## Ac2AsH2Cl (P-3m1)
r2SCAN results
energy separation between the two highest valence bands: 0.12 eV

## Cs3NdCr3O12 (C2/c)
HSE06 results
remark: 4f levels left out
calculated smallest direct band-gap energy Eg,dir: 4.03 eV